Simulation summary

1. orthorhombic ordered ThTlAuSe2.5S0.5 (#38): DFT-PBEsol hole effective mass (harmonic mean over directions) 0.574 mₑ, median energy of optical transitions 3.837 eV, mixing energy relative to ThTlAuSe3 and ThTlAuS3 in the Cmcm structure 0.572 meV/atom
2. tetragonal ordered CdS0.25Se0.5Te0.25 (#121): r2SCAN+D4 hole effective mass (harmonic mean over directions) 0.265 mₑ
3. rhombohedral Al1 Cu1 F6 (#148): DFT-PBEsol (remark: doubtful) hole effective mass (harmonic mean over directions) 5.454 mₑ
4. triclinic Rb1 S2 Se1 (#1): WC hole effective mass (harmonic mean over directions) 1.032 mₑ
5. orthorhombic Br3 Na1 Sn1 (#36): r2SCAN+rVV10 (remark: doubtful) hole effective mass (harmonic mean over directions) 1.258 mₑ
6. GaAlS2Se (Cm): PBEsol+D3(BJ) hole effective mass (harmonic mean over directions) 1.040 mₑ
7. HfPt2S6 (R-3), sheet, 2 layers: HSE06+D3 (remark: doubtful) hole effective mass (harmonic mean over directions) 0.804 mₑ
8. monoclinic Li4 O5 S1 Sn2 (#8): DFT-PBEsol (remark: doubtful) hole effective mass (harmonic mean over directions) 4.866 mₑ